Simulation summary

r2SCAN gives In on Hf's site next to interstitial Li in monoclinic HfO2 [P21/c] (charge 0, atom: O with 2 Hf at 2.04 to 2.12 Å, 1 Li at 2.09 Å and 1 In at 2.17 Å, 2.1 Å from the defect) an O Bader charge q (ground state) of -1.32 e and a Bader charge difference Δq of O (defective minus pristine crystal) of -0.03 e.